{"compound": "Bi6O8S", "space_group": "#148", "method": "r2SCAN", "calculated band-gap energy [eV]": 2.39}